First-principles data

transition-state theory on ωB97M-V//r2SCAN+rVV10 run on a-SiO2 with an OH site density of 4.1 sites/nm², reaction O-H* + HfCl4 → O-HfCl3* + HCl, 1.45 nm² cell, gas at 10 Pa (remark: r2SCAN+rVV10 missed its lab check on sticking probabilities; one patch of a glass that a learned potential made; the slab has a lower form) finished: log₁₀ of the net reaction rate per surface site (s⁻¹) at 150 °C, side reactions ignored = 4.1, log₁₀ of the net reaction rate per surface site (s⁻¹) at 250 °C, side reactions ignored = 4.1, log₁₀ of the net reaction rate per surface site (s⁻¹) at 350 °C, side reactions ignored = 4.0, log₁₀ of the net reaction rate per surface site (s⁻¹) at 450 °C, side reactions ignored = 3.9